Within HISS, C on O's site in HfO2 (Pca21) (on the O site with 4 Hf neighbours at a mean 2.18 Å, net spin 1 μB at charge +3 and 0 μB at charge +2) (remark: it has rearranged away from the named sites; such values missed their lab check) is found to have a relaxation energy (charge +3, from the geometry of charge +2) of 1.30 eV, a Huang Rhys factor (charge +3, from the geometry of charge +2) of 35, an effective phonon energy (charge +3, along the +3/+2 configuration coordinate) of 32 meV, a relaxation energy (charge +2, from the geometry of charge +3) of 1.25 eV, a Huang Rhys factor (charge +2, from the geometry of charge +3) of 35 and an effective phonon energy (charge +2, along the +3/+2 configuration coordinate) of 31 meV.

The vacancy–F complex (V_O–F_O) in low quartz (silica) (net spin 0 μB at charge +1 and 1 μB at charge 0) was studied in DFT (r2SCAN) (remark: one vibration describes it poorly; the carrier changes its orbital on the way; from an extrapolated curve; such barriers missed their lab check, and real ones can be far lower), where its classical capture barrier from the configuration-coordinate curves (electron capture at charge +1) equals 0.00 eV.